MACE-MPA-0 (machine-learned potential) gives cubic Cu4As6N12O (space group I-43m) a lowest optical phonon at the zone centre (negative if imaginary) of 60.70 cm⁻¹.